crystal, space group, theory, result
NbTi2VSi4, Pmmm, PBE, density 5.013 g/cm³; mean distance to the nearest neighbour 2.551 Å; lattice constant a 3.523 Å; lattice constant b 4.415 Å; lattice constant c 7.496 Å; mean distance from the Nb site to its 12 nearest neighbours 2.791 Å
Cd5S4Se, I-4m2, PBEsol, density 5.016 g/cm³; mean distance to the nearest neighbour 2.539 Å; lattice constant a 4.163 Å; lattice constant c 29.38 Å; mean distance from the Cd site to its 4 nearest neighbours 2.548 Å